Calculations on tetragonal Ga2AlSb3 [I-4m2, tetragonal] (uniaxial strain ∥ [100]: +3.6%) with r²SCAN yield a lowest Γ-point phonon frequency excluding acoustic modes (imaginary reported as negative) of 60.22 cm-1, a lattice thermal conductivity at 300 K, averaged over x, y and z of 32.98 W/m-K, a lattice thermal conductivity κ⊥ (normal to c) at 300 K of 35.37 W/m-K and a Tr(κL)/3 at 300 K with zero isotopic mass variance of 33.63 W/m-K.
With HSE, we obtain for Ca3CuSn2 [P4/mmm] a mean density of states in a window of roughly ±0.2 eV centred on EF of 0.390 states/eV per atom.
With r²SCAN, we obtain for cubic ordered Ba0.75Sr0.25O [Pm-3m, cubic] a V/N of 20.4 Å³ per atom.
Calculations on rhombohedral Ba2InBiO6 [R-3, rhombohedral] with HSE (remark: doubtful) yield a hole effective mass (harmonic mean over directions) of 0.616 m_0.
With HSE, we obtain for tetragonal SrRhGe3 [I4mm, tetragonal] (under 2.5 GPa) a mean density of states in a window of roughly ±0.2 eV centred on EF of 0.274 states/eV per atom.
Calculations on hexagonal Y3CuAl5 [P-62m, hexagonal] with PET-MAD-S 1.6 (machine-learned potential) yield a heat of formation of -0.54 eV per atom.
With GGA-PBEsol, we obtain for orthorhombic Cu2GaAlO4 [Pnnm, orthorhombic] an electron effective mass m* of 0.56 m_0.
Calculations on tetragonal InGaAl2N4 [P-42m, tetragonal] ((001)-plane biaxial strain: -1%) with r²SCAN yield an E_strain of 1.925 meV atom⁻¹ and an average in-plane stress (tensile positive) of -2.622 GPa.